At the r2SCAN+rVV10 with HSE06 band edges level, Pnma Ni2Si(100) on I-42d CuInS2(101) (remark: this method failed a lab check: a barrier's change between two metals on one substrate) shows an electron barrier of 0.46 eV and a hole barrier of 0.73 eV.

According to r2SCAN with HSE06 band edges, the Si (111)/Er3Si5 interface, with Li segregated at the interface (remark: this method failed its lab check; 4f levels left out) has an electron barrier of 0.54 eV and a hole barrier of 0.58 eV.

At the r2SCAN+rVV10 with HSE06 band edges level, LaGa2 (10-11) on top of MgSiAs2 (100) (remark: this method failed a lab check: a barrier's change between two metals on one substrate) shows an electron barrier of 0.86 eV and a hole barrier of 0.89 eV.

According to r2SCAN+rVV10 with HSE06 band edges, ZrN (100) on top of LaCuOS (001) (remark: this method failed a lab check: a barrier's change between two metals on one substrate) has an electron barrier of 0.96 eV and a hole barrier of 1.89 eV.

At the r2SCAN with HSE06 band edges level, the BeTe (110)/Ho interface (remark: this method failed a lab check: a barrier's change between two contacts on one III–V crystal; this method failed a lab check: a barrier's change between two nitrides or other such compounds on Si or Ge; 4f levels left out) shows an electron barrier of 0.87 eV and a hole barrier of 1.54 eV.

According to r2SCAN with HSE06 band edges, Zr6FeAl2 on 4H-SiC(000-1) (remark: this method failed its lab check) has an electron barrier of 2.42 eV and a hole barrier of 0.71 eV.

At the r2SCAN with HSE06 band edges level, the Si (111)/V3Pd interface (remark: this method failed its lab check) shows an electron barrier of 0.41 eV and a hole barrier of 0.71 eV.

According to r2SCAN+rVV10 with HSE06 band edges, TiAl (101) on top of ZnGeO3 (0001) (remark: this method failed a lab check: a barrier's change between two metals on one substrate) has an electron barrier of 0.43 eV and a hole barrier of 4.03 eV.

At the r2SCAN+rVV10 with HSE06 band edges level, YB12 (100) on top of BiGaO3 (001) (remark: this method failed a lab check: a barrier's change between two metals on one substrate) shows an electron barrier of 1.16 eV and a hole barrier of 1.78 eV.

At the r2SCAN with hybrid band edges level, amorphous Zr0.9Ga0.1O1.95/GaN (remark: a learned potential made the glass; this method failed a lab check: barrier for electrons) shows an electron barrier of 1.429 eV.

At the r2SCAN+rVV10 with HSE06 band edges level, tetragonal YSi2 (001) on top of ScNiBi (100) (remark: this method failed a lab check: a barrier's change between two metals on one substrate) shows an electron barrier of 0.25 eV and a hole barrier of -0.04 eV.

According to r2SCAN with HSE06 band edges, HfIr3 on SiGe(001) (remark: this method failed its lab check) has an electron barrier of 0.65 eV and a hole barrier of 0.39 eV.

At the r2SCAN with HSE06 band edges level, V on AlGaN2(0001) (remark: this method failed its lab check) shows an electron barrier of 0.47 eV and a hole barrier of 3.72 eV.

According to r2SCAN with HSE06 band edges, the In2AsP (001)/Ho interface (remark: this method failed a lab check: a barrier's change between two contacts on one III–V crystal; this method failed a lab check: a barrier's change between two nitrides or other such compounds on Si or Ge; 4f levels left out) has an electron barrier of -0.50 eV and a hole barrier of 1.25 eV.

According to r2SCAN with HSE06 band edges, VSi2 on Si(110), with segregated S (remark: this method failed its lab check) has an electron barrier of 0.37 eV and a hole barrier of 0.75 eV.

At the r2SCAN with HSE06 band edges level, the 4H-SiC (0001)/MoAl5 interface (remark: this method failed its lab check) shows an electron barrier of 1.49 eV and a hole barrier of 1.65 eV.

At the r2SCAN+rVV10 with HSE06 band edges level, monolayer ZrSe2 on PdTe2 (remark: this method failed a lab check: a barrier's change between two contacts, against spectra) shows an electron barrier of 0.263 eV and a hole barrier of 0.779 eV.

At the r2SCAN with HSE06 band edges level, the 6H-SiC (000-1)/Sm interface (remark: this method failed its lab check; 4f levels left out) shows an electron barrier of 1.65 eV and a hole barrier of 1.26 eV.

According to r2SCAN with HSE06 band edges, the BP (001)/EuSi2 interface (remark: this method failed a lab check: a barrier's change between two contacts on one III–V crystal; this method failed a lab check: a barrier's change between two nitrides or other such compounds on Si or Ge) has an electron barrier of 1.31 eV and a hole barrier of 0.64 eV.

According to r2SCAN with hybrid band edges, amorphous AlO1.29N0.14/GaN (remark: a learned potential made the glass; this method failed a lab check: barrier for electrons) has an electron barrier of 2.302 eV.

At the r2SCAN with HSE06 band edges level, the In2AsP (110)/VN interface (remark: this method failed a lab check: a barrier's change between two contacts on one III–V crystal; this method failed a lab check: a barrier's change between two nitrides or other such compounds on Si or Ge) shows an electron barrier of 0.02 eV and a hole barrier of 0.73 eV.

At the r2SCAN+rVV10 with HSE06 band edges level, In (110) on top of Y2Si2O7 (110) (remark: this method failed a lab check: a barrier's change between two metals on one substrate) shows an electron barrier of 2.48 eV and a hole barrier of 4.14 eV.

According to r2SCAN with HSE06 band edges, the ZnS (110)/Nb interface (remark: this method failed a lab check: a barrier's change between two contacts on one III–V crystal; this method failed a lab check: a barrier's change between two nitrides or other such compounds on Si or Ge) has an electron barrier of 1.11 eV and a hole barrier of 2.25 eV.

According to r2SCAN with HSE06 band edges, the GaP (001)/Li interface (remark: this method failed a lab check: a barrier's change between two contacts on one III–V crystal; this method failed a lab check: a barrier's change between two nitrides or other such compounds on Si or Ge) has an electron barrier of 0.83 eV and a hole barrier of 1.41 eV.

According to r2SCAN+rVV10 with HSE06 band edges, W (110) on a ThO2 (111) (fluorite structure) substrate has an electron barrier of 2.00 eV.

According to r2SCAN with HSE06 band edges, the diamond (110)/TiB2 interface (remark: this method failed its lab check) has an electron barrier of 4.47 eV and a hole barrier of 0.83 eV.

According to r2SCAN with HSE06 band edges, the α-Ga2O3 (0001)/ScPd2Ga interface (remark: this method failed its lab check) has an electron barrier of 0.30 eV and a hole barrier of 4.32 eV.

According to r2SCAN with HSE06 band edges, the CdSe (000-1)/Fe3Ge interface (remark: this method failed its lab check) has an electron barrier of 0.44 eV and a hole barrier of 0.97 eV.

At the r2SCAN+rVV10 with HSE06 band edges level, AuSn4 (001) on top of CaPtO3 (011) (remark: this method failed a lab check: a barrier's change between two metals on one substrate) shows an electron barrier of 1.22 eV and a hole barrier of 1.89 eV.

At the r2SCAN with HSE06 band edges level, ScRh3 on GaP(001) (remark: this method failed its lab check) shows an electron barrier of 0.98 eV and a hole barrier of 1.25 eV.

At the r2SCAN with HSE06 band edges level, the Ge (110)/CrB interface (remark: this method failed its lab check) shows an electron barrier of 0.35 eV and a hole barrier of 0.30 eV.

According to r2SCAN+rVV10 with HSE06 band edges, Ti(0001) on YOF(0001) (rhombohedral oxyfluoride structure) has an electron barrier of 1.89 eV.